Computed values

Ga3OsSc4 [No. 123] by r2SCAN → spectral reflectance R(λ) at 450 nm 56 %, spectral reflectance R(λ) at 550 nm 56 %, spectral reflectance R(λ) at 633 nm 57 %, spectral reflectance R(λ) at 650 nm 57 %
half-Heusler IrHfAs by r2SCAN → ratio of bulk modulus to shear modulus 2.67, longitudinal sound velocity vL 4.49 km/s, shear wave velocity 2.24 km/s, Debye-averaged speed of sound 2.52 km/s, θ_Debye 281 K, theoretical minimum κL 0.70 W m-1 K-1
SnScAgS3 [No. 62] by r2SCAN → Ag–S nearest-neighbor distance 2.47 Å, Sn–S nearest-neighbor distance 2.56 Å, Sc–S nearest-neighbor distance 2.57 Å
Ta13Nb3 [Amm2] by r2SCAN → formation enthalpy 0.0 eV/atom
Rb4CsI5 [No. 166] by r2SCAN+rVV10 shifted to the HSE06 gap → static refractive index n(0) 1.70, ion-clamped dielectric constant 2.89, refractive index at a wavelength of 589 nm 1.74, long-wavelength Δn 0.001, Δn at 589 nm 0.001, Abbe no. 27
ScMgCu4In2 [P4/mmm] by r2SCAN → EFG tensor eigenvalue Vzz for Sc -0.41 ×10²¹ V/m², scandium electric field gradient (EFG) asymmetry parameter 0.00, Sc NQCC (absolute value) 2.17 MHz, max. NQR freq. (Sc) 0.465 MHz, EFG tensor eigenvalue Vzz for Mg 0.17 ×10²¹ V/m², magnesium electric field gradient (EFG) asymmetry parameter 0.00
AgRu3Sc4 [No. 166] by r2SCAN → formation enthalpy -0.5 eV/atom
IrNiVTa [No. 47] by r2SCAN → imaginary part of the interband dielectric function at 3 eV 21, imaginary part of the interband dielectric function at 5 eV 14